formula & system & theory & remark & ΔE_ads for the molecularly adsorbed state (negative = stable) [eV] \\
\hline
clean Ru(0001) & tetrakis(dimethylamido)hafnium adsorbed on a full inhibitor layer of HCOOH (bound by HCOOH → CHO2* + ½ H2; 7.6 per nm²), cell footprint 1.57 nm² & optB88-vdW//r²SCAN+rVV10 & not checked against measurements & -1.11 \\
methyl-terminated amorphous SiO₂ with residual OH (2.8 Si-CH₃ and 1.4 OH per nm²), a model of SiOCH & (1,3-cyclohexadiene)(p-cymene)ruthenium adsorbed on a full inhibitor layer of bis(dimethylamino)dimethylsilane (bound by SiMe2(NMe2)2 + H* → SiC4H12N* + C2H7N; 0.7 per nm²), cell footprint 1.45 nm² & rev-vdW-DF2//r²SCAN+rVV10 & not checked against measurements; one patch of a glass that a learned potential made; the slab may have a lower form & -0.77 \\